First-principles data

compound & symmetry & theory & result \\
\hline
KCrTeSe & #216 & hybrid DFT (HSE06) & calculated band gap Eg 0.8 eV \\
HgSnAs2 & Pmma & DFT (r2SCAN) & E_form 0.0 eV atom⁻¹ \\
ScZn11 & #221 & DFT (r2SCAN) & ρ 7.02 g/cm^3; energy relative to competing phases -1 meV per atom; cohesive energy of the solid 1.85 eV atom⁻¹; Fermi-level density of states 0.22 per eV per atom \\
BaFe2GeSe6 & #127 & DFT (r2SCAN) & ρ 4.40 g/cm^3; energy relative to competing phases 228 meV per atom; cohesive energy of the solid 3.63 eV atom⁻¹ \\